Simulation summary

Formula	Symmetry	Case	Functional	Remark	Principal ³⁵Cl hyperfine value (smallest in size) [MHz]	Principal ³⁵Cl hyperfine value (middle in size) [MHz]	Principal ³⁵Cl hyperfine value (largest in size) [MHz]
monoclinic ZrO2	P21/c	Cl on O's site next to Ta on Zr's site, charge 0, spin 1, on the O site with 3 Zr at a mean 2.09 Å, about C1 symmetry, nucleus: Cl with 1 Ta at 2.36 Å, 2 Zr at 2.44 to 2.61 Å and 3 O at 2.65 to 2.71 Å, part of the defect, 2.36 Å from the atom with the most spin	HSE06	the isotropic part lacks core polarization; in a test radical the isotropic part was over 25% off the all-electron value	-2.09	-2.83	-5.29